formula & symmetry & method & remark & E_form [eV atom⁻¹] \\
\hline
inverse perovskite LiSrH3 & Pm-3m & DFT (PBEsol) & - & -0.56 \\
CaMgAsI & No. 25 & PBE+D3 & - & -0.95 \\
Hf5SiN8 & No. 82 & DFT (PBEsol) & - & -1.42 \\
KNaSn7 & No. 156 & DFT (PBEsol) & doubtful: it includes the strain energy of another functional's geometry & -0.13 \\
Tm6Co2In & No. 71 & DFT (PBE) & - & -0.30 \\
ordered VS1.5Se0.5 & No. 187 & SevenNet-0 (machine-learned potential) & doubtful: it includes the strain energy of another functional's geometry & -0.79 \\
CaSbI & No. 69 & DFT (LDA) & - & -1.06 \\
ordered Ca0.5Sr0.5O2 & No. 97 & DFT (r2SCAN) & - & -1.97 \\